DFT results

c-silicon, Cr-Al pair (Cr$_\text{i}$–Al$_\text{Si}$), charge +1, spin 2, about Cs symmetry, nucleus: Si with 3 Si at 2.34 to 2.39 Å, 1 Al at 2.47 Å and 1 Cr at 2.75 Å, 2.75 Å from the atom with the most spin / PBEsol on HSE06 geometries / net spin on the atom (in its Voronoi cell) 0.078 electrons